With DD-RSH-CAM, we obtain for interstitial F in wurtzite CdSe [P63mc] a nearest-neighbour F–Se distance, charge state +1 of 1.78 Å and a nearest-neighbour F–Cd distance, charge state -1 of 2.32 Å.